Calculated properties

According to r²SCAN, a neutral Ag vacancy in AgGaS2 (Pna21) has a change of the net moment by a vacancy of 0.00 μB. At the r2SCAN+rVV10 level, orthorhombic HfGeTe₄ (Cmc2₁, #36) shows a shear modulus of 21 GPa and a Young's modulus of 50 GPa. At the r2SCAN+rVV10 level, trigonal YHf₂N₃ (P-3m1, #164) shows a bulk modulus of 246 GPa. At the r²SCAN level, orthorhombic MnFe₆Si (Cmmm, #65) shows a volume of 11.6 Å³/atom. At the r²SCAN level, the V_Al⁰ defect in cubic Zr₃Al₂N (P4₁32, #213) (Al-rich) shows a formation energy of 3.14 eV. According to r2SCAN+rVV10, ZnIn2GeN4 (Pmn21) has a magnetic moment of 0.00 μB/atom. At the r²SCAN level, cubic Rh₃SnB (Pm-3m, #221) shows a formation energy of -0.40 eV/atom. According to PBEsol+U+V, pyrochlore yttrium iridate (element: Ir) has a mean U by linear response of 5.08 eV, a mean V to the ligands by linear response of 1.11 eV and a d share of the valence-band top by PBEsol+U+V of 43 %. At the HSE level, monoclinic CaLaMgTaO₆ (P2₁, #4) shows a computed band gap of 6.03 eV. At the r²SCAN level, the (100) surface of CaO3 (Aea2) shows a surface energy of 0.64 J/m2. At the r²SCAN level, tetragonal Cu₂MgGeTe₄ (I-42m, #121) shows a computed least direct gap of 0.39 eV. According to r²SCAN, the (10-11) trigonal Mg₇Zn₄GeO₁₂ surface (P3m1, #156) has a surface energy of 0.74 J/m2. At the HSE level, tetragonal NaMg₄(AsO₄)₃ (I-42d, #122) shows a computed band gap of 5.66 eV. According to HSE, monoclinic ScSbO₄ (P2₁/c, #14) has a magnetic moment of 0.00 μB/atom. According to HSE, tetragonal MgBeSn₂P₄ (I-4, #82) has a formation energy of -0.31 eV/atom. According to r2SCAN+rVV10, orthorhombic Pb₂PtO₄ (Pbam, #55) has a magnetic moment of 0.00 μB/atom. At the r²SCAN level, monoclinic Mg₂ZnS₃ (Cc, #9) shows an electronic permittivity by r2SCAN of 4.25. At the HSE level, tetragonal Ra₂AgScO₄ (P4/mmm, #123) shows a computed least direct gap of 3.45 eV. At the r2SCAN+rVV10 level, monoclinic Rb₃SmF₆ (P2₁/c, #14) (remark: 4f moments left out) shows a magnetic moment of 0.00 μB/atom. At the r²SCAN level, the (001) parkerite-type Ni₃Bi₂S₂ surface (no spin) shows a work function of 4.46 eV. According to r²SCAN, the (02-21) rhombohedral In₂(CN₂)₃ surface (R-3c, #167) has a surface energy of 0.63 J/m2. At the r²SCAN level, monoclinic SrSbO₃ (P2₁/c, #14) shows a volume of 14.3 Å³/atom. At the HSE level, B1 barium monotelluride shows a complexity factor of the holes in HSE06 of 2.1, a hole mass in HSE06, in the lightest direction of 0.53 mₑ, a hole mass in HSE06, in the heaviest direction of 0.53 mₑ, a least vertical distance from the holes' band to the next, near its edge, in HSE06 of 0.00 eV, an assured complexity factor of the holes in HSE06 of 2.1 and an assured density-of-states mass of the holes in HSE06 of 0.86 mₑ. According to r2SCAN+rVV10, trigonal cesium arsenic bromide (Cs₃As₂Br₉) (P-3m1, #164) has a bulk modulus of 17 GPa.